Computed values

formula  case  functional  remark  result
non-crystalline In–Ga–Zn oxide with [In]:[Ga]:[Zn] = 3:1:1  O atom (bonded to 2 In, 1 Ga and 1 Zn; 2.92 Å from the defect) at interstitial H (charge -1; as H on metal; nearest metals In at 1.7 Å, In at 2.1 Å, In at 3.1 Å, In at 3.5 Å and Ga at 4.0 Å)  r2SCAN  such values missed their lab check; a learned potential made the glass; usually not the lowest form at this charge; includes a lasting rearrangement of the glass  C_Q (e²qQ/h) of ¹⁷O -2.10 MHz; quadrupole asymmetry parameter η 0.78
a-InGaZnO4 obtained at a quenching rate of 270 K ps⁻¹  O atom (bonded to 1 In, 1 Ga and 1 Zn at 1.81 to 2.14 Å), defect-free, melt-quenched sample 6  r2SCAN  such values missed their lab check; a learned potential made the glass  C_Q (e²qQ/h) of ¹⁷O -4.02 MHz; quadrupole asymmetry parameter η 0.81
amorphous oxide of Ga and Zn in the atomic ratio 1:5  O atom (bonded to 1 Ga and 2 Zn; 3.67 Å from the defect) at an O vacancy (charge +2; the missing O was bonded to 1 Ga and 3 Zn; nearest metals Zn at 2.3 Å, Zn at 2.4 Å, Ga at 2.7 Å, Zn at 2.7 Å and Zn at 3.2 Å)  HSE06 on r2SCAN geometries  such values missed their lab check; a learned potential made the glass  C_Q (e²qQ/h) of ¹⁷O -5.24 MHz
amorphous In-Ga-Zn oxide (In:Ga:Zn = 1:3:6)  O atom (bonded to 2 Ga and 1 Zn; 3.90 Å from the defect) at an O vacancy (charge 0; the missing O was bonded to 2 Ga and 1 Zn; nearest metals Ga at 1.3 Å, Ga at 1.7 Å, Zn at 2.3 Å, Ga at 3.1 Å and Zn at 3.1 Å)  HSE06 on r2SCAN geometries  such values missed their lab check; a learned potential made the glass  C_Q (e²qQ/h) of ¹⁷O 5.99 MHz
non-crystalline In–Ga–Zn oxide with [In]:[Ga]:[Zn] = 1:2:1  O atom (bonded to 1 In, 1 Ga and 2 Zn at 1.89 to 2.15 Å), defect-free, melt-quenched sample 2  r2SCAN with semicore states  such values missed their lab check; a learned potential made the glass  C_Q (e²qQ/h) of ¹⁷O -3.20 MHz
non-crystalline In–Ga–Zn oxide with [In]:[Ga]:[Zn] = 4:1:1  O atom (bonded to 3 In and 1 Zn; to 3 In without the defect; 2.84 Å from the defect) at an O vacancy holding one H (charge -1; as H on metal; the missing O was bonded to 3 In and 1 Ga; nearest metals In at 1.6 Å, In at 1.7 Å, In at 2.5 Å, In at 3.3 Å and In at 3.4 Å)  LAK on r2SCAN geometries  such values missed their lab check; a learned potential made the glass; it may ionize in a larger cell; metals trap two of the electrons, and in HSE06 such forms are almost never as stable as charge +1  C_Q (e²qQ/h) of ¹⁷O -1.78 MHz
amorphous oxide of In and Ga in the atomic ratio 1:2  O atom (bonded to 2 In and 2 Ga at 1.98 to 2.22 Å), defect-free, melt-quenched sample 2  r2SCAN with semicore states  such values missed their lab check; a learned potential made the glass  C_Q (e²qQ/h) of ¹⁷O -1.93 MHz
non-crystalline In–Ga–Zn oxide with [In]:[Ga]:[Zn] = 3:1:2  O atom (bonded to 2 In and 2 Zn; to 1 In and 3 Zn without the defect; 3.42 Å from the defect) at interstitial H (charge +1; as a hydroxyl; nearest metals Zn at 2.5 Å, Ga at 2.5 Å, In at 2.6 Å, In at 2.8 Å and In at 2.9 Å)  LAK on r2SCAN geometries  such values missed their lab check; a learned potential made the glass; the sign means little, as η is near 1  C_Q (e²qQ/h) of ¹⁷O 1.70 MHz
non-crystalline In2O3  O atom (bonded to 4 In; 3.93 Å from the defect) at interstitial H (charge +1; as a hydroxyl; nearest metals In at 2.5 Å, In at 2.5 Å, In at 2.7 Å, In at 2.8 Å and In at 2.9 Å)  r2SCAN  such values missed their lab check; a learned potential made the glass  C_Q (e²qQ/h) of ¹⁷O 1.75 MHz; quadrupole asymmetry parameter η 0.59
non-crystalline In–Ga–Zn oxide with [In]:[Ga]:[Zn] = 1:1:4  O atom (bonded to 1 In, 1 Ga and 1 Zn; 3.37 Å from the defect) at an O vacancy (charge +2; the missing O was bonded to 1 Ga and 3 Zn; nearest metals Zn at 1.8 Å, Zn at 2.3 Å, Zn at 2.3 Å, Ga at 2.3 Å and Ga at 3.2 Å)  LAK on r2SCAN geometries  such values missed their lab check; a learned potential made the glass; includes a lasting rearrangement of the glass  C_Q (e²qQ/h) of ¹⁷O -3.17 MHz
amorphous In-Ga-Zn oxide (In:Ga:Zn = 5:1:3)  O atom (bonded to 3 In at 2.04 to 2.09 Å), defect-free, quenched sample 3  HSE06 on r2SCAN geometries  such values missed their lab check; a learned potential made the glass  C_Q (e²qQ/h) of ¹⁷O 4.62 MHz
non-crystalline In–Ga–Zn oxide with [In]:[Ga]:[Zn] = 1:1:2  O atom (bonded to 1 In, 1 Ga and 1 Zn; to 1 In, 1 Ga and 2 Zn without the defect; 2.06 Å from the defect) at interstitial H (charge +1; as a hydroxyl; nearest metals In at 2.5 Å, Zn at 2.5 Å, Zn at 2.5 Å, Ga at 2.9 Å and In at 3.2 Å)  r2SCAN  such values missed their lab check; a learned potential made the glass; the sign means little, as η is near 1  C_Q (e²qQ/h) of ¹⁷O 4.28 MHz; quadrupole asymmetry parameter η 0.90